formula	system	theory	remark	¹⁷O quadrupole coupling constant (C_Q) [MHz]	EFG asymmetry parameter η
amorphous InGaZnO4 of low density (5.24 g/cm³)	O atom (bonded to 1 In, 1 Ga and 1 Zn at 1.82 to 2.08 Å), defect-free, quenched sample 7	r²SCAN	such values missed their lab check; a learned potential made the glass	4.33	0.22